Simulation summary

- PbBiVO5 (space group P-1), (1-10) surface: r2SCAN surface energy σ 0.3 J/m2
- PtN2 (space group Pa-3): r2SCAN electron DOS mass 4.03 m₀, hole density-of-states effective mass 1.94 m₀, smallest splitting between the lowest and next conduction bands near the conduction band minimum 0.00 eV, effective electron mass m_n* in the direction of lowest mass 0.60 m₀, largest principal value of the conduction-band effective mass tensor 0.60 m₀, magnitude of the exchange splitting of the conduction band edge 0.00 eV
- Ti₃SnO₈ (space group Cmmm): r2SCAN (remark: without LO-TO splitting) highest Γ-point phonon frequency 796 cm-1
- ScPtZn₂ (space group Pmmn): r2SCAN mean atomic volume 16 Å3/atom
- Ba4Cu2Sc2O9 (space group Fmmm): r2SCAN mean atomic volume 16 Å3/atom
- PtTeSe (space group P21/m), (001) surface: r2SCAN+D4 surface energy σ 0.2 J/m2
- Ca3MgTe4 (space group Cmmm): HSE06 computed minimum vertical gap between the valence and conduction bands 2.40 eV
- Eu₂Mo₂O₇ (space group Fd3̄m): r2SCAN mean atomic volume 13 Å3/atom
- half-Heusler YPdBi(100) surface (space group F4̄3m): r2SCAN (remark: on (100)) r2SCAN activation energy for H₂S dissociation from the gas phase 0.00 eV
- BaY₂F₈ (space group C2/m): HSE06 computed band gap 9.5 eV
- Y4ZrN5 (space group Immm): r2SCAN shear modulus of elasticity 139 GPa, tensile modulus 335 GPa
- GaSb(BO3)2 (space group C2), (11-1) surface: r2SCAN surface energy σ 0.7 J/m2
- Sr₂RuNbO₆ (space group P4/mbm): r2SCAN mean atomic volume 13 Å3/atom
- ZnBeTe2 (space group P-4m2): r2SCAN+rVV10 lowest antisite pair formation energy -0.08 eV
- HgInGaSe₄(101) surface (space group I4̄): r2SCAN+rVV10 surface energy σ 0.5 J/m2
- LiGeTe2 (space group P-1): r2SCAN bulk elastic modulus 19 GPa